First-principles data

PtGe64 (space group R-3m, #166), Li at infinite dilution by DFT (r2SCAN) → dissolution energy of lithium -2.33 eV, lithium solution energy E_sol at saturation -1.26 eV, Li-induced volume change per dopant atom -2.4 Å3
Zr6N5 (space group C2/m), dilute Li solute by DFT (r2SCAN) → dissolution energy of lithium 1.11 eV, lithium solution energy E_sol at saturation 1.11 eV, Li-induced volume change per dopant atom -2.4 Å3
Fe5Ir4 (space group I4/mmm, #139), Li at infinite dilution by DFT (r2SCAN) → dissolution energy of lithium 0.01 eV, lithium solution energy E_sol at saturation 0.35 eV, Li-induced volume change per dopant atom -1.8 Å3
ordered Hf0.25Zr0.75N (space group R-3m, #166), Li at infinite dilution by DFT (r2SCAN) → dissolution energy of lithium -2.15 eV, lithium solution energy E_sol at saturation -0.61 eV, Li-induced volume change per dopant atom -2.6 Å3